Calculated properties

(010) Ga₂AlN₃ surface in Imm2, No. 44, outermost layer GaN, subsurface AlN / DFT-r2SCAN / displacement of surface nitrogen atoms away from the middle of the slab 0.00 Å / displacement of surface gallium atoms away from the middle of the slab -0.21 Å
(001) chalcopyrite GaAlP₂ surface, outermost layer a half-occupied layer of P, subsurface GaAl / DFT-r2SCAN / displacement of surface phosphorus atoms away from the middle of the slab 0.00 Å
KNa₂BO₃ in Pmmn, No. 59, Pm replacing Na (PmNa) / r2SCAN with HSE06 band edges (remark: further charges may be stable) / 0–0 transition energy for hole capture starting from charge state +1 3.48 eV / Franck–Condon shift for hole capture at charge +1 1.00 eV / mean energy of the phonons coupled to hole capture by a centre of charge +1 59 meV / Huang–Rhys factor S (lower bound, hole capture, q = +1) 16.9 / classical hole capture barrier (q = +1) 1.52 eV / peak emission energy E_em for hole capture at charge +1 (if radiative) 2.47 eV
(11-20) hexagonal lanthanum hydroxide surface, outermost layer 2 H, subsurface O and O, from the bulk band edges / DFT-HSE06 / electron affinity 1.04 eV